Calculated properties

Task: estimate the r2SCAN, against HSE06's band edges result for Ga_{Sn} in BaSnF₆ (R3̄).
Answer: deepest defect transition level, from the nearer of the VBM and CBM 3.19 eV and dopant acceptor level above the VBM 3.19 eV

Task: estimate the r2SCAN, against HSE06's band edges result for Na_{Cd} in Cd₂ZnS₃ (Imm2).
Answer: deepest defect transition level, from the nearer of the VBM and CBM 0.32 eV and energy of the defect's acceptor level (E_VBM = 0) 0.32 eV

Task: estimate the a hydrogen-like model (on r2SCAN+rVV10's band mass) result for P_{Se} in 2H-WSe₂ (remark: a hydrogen-like estimate).
Answer: deepest defect transition level, from the nearer of the VBM and CBM 0.09 eV and P acceptor level above the valence band maximum 0.09 eV

Q: What does a hydrogen-like model (on r2SCAN+rVV10's band mass) give for Hᵢ in ZnIn₂SnAs₄ (I4̄2m) (remark: a hydrogen-like estimate)?
A: The deepest defect transition level, from the nearer of the VBM and CBM is 0.00 eV and the donor level below the CBM is 0.00 eV.

Task: estimate the r2SCAN, against HSE06's band edges result for Agᵢ in In₃AlO₆ (R3̄).
Answer: deepest defect transition level, from the nearer of the VBM and CBM 1.03 eV

Q: What does r2SCAN+rVV10, against HSE06's band edges give for interstitial H in cotunnite-type PbBr2 (Pnma)?
A: The deepest defect transition level, from the nearer of the VBM and CBM is 1.61 eV, the donor level below the CBM is 1.61 eV, the energy of the defect's acceptor level (E_VBM = 0) is 2.45 eV and the E_f(H_i⁺, EF = E_VBM) is -0.44 eV.

Task: estimate the a hydrogen-like model (on r2SCAN's band mass) result for B_{Si} in BeZnSi₂As₄ (I4̄) (remark: a hydrogen-like estimate).
Answer: deepest defect transition level, from the nearer of the VBM and CBM 0.05 eV and energy of the defect's acceptor level (E_VBM = 0) 0.05 eV

Q: What does r2SCAN+rVV10, against HSE06's band edges give for Hᵢ in As₂Te₂Se (R3̄m) (remark: relaxed again to a volume 8% larger than its try's)?
A: The deepest defect transition level, from the nearer of the VBM and CBM is 0.37 eV, the donor level below the CBM is 0.37 eV, the energy of the defect's acceptor level (E_VBM = 0) is 0.45 eV and the E_f(H_i⁺, EF = E_VBM) is 1.12 eV.

Task: estimate the r2SCAN, against HSE06's band edges result for Sb_{Te} in Be₄Te₃Se (P4̄m2).
Answer: deepest defect transition level, from the nearer of the VBM and CBM 0.75 eV and dopant acceptor level above the VBM 0.75 eV

Task: estimate the r2SCAN, against HSE06's band edges result for Alᵢ in HfZr₃O₈ (I4̄2m).
Answer: deepest defect transition level, from the nearer of the VBM and CBM 0.71 eV

Q: What does r2SCAN+rVV10, against HSE06's band edges give for K on Ba's site in Ba3Ge2S7 (P21/c)?
A: The deepest defect transition level, from the nearer of the VBM and CBM is 0.75 eV, the donor level below the CBM is 2.77 eV and the energy of the defect's acceptor level (E_VBM = 0) is 0.75 eV.

Q: What does r2SCAN, against HSE06's band edges give for V_{N} in MgZrN₂ (I4₁/amd)?
A: The deepest defect transition level, from the nearer of the VBM and CBM is 0.75 eV.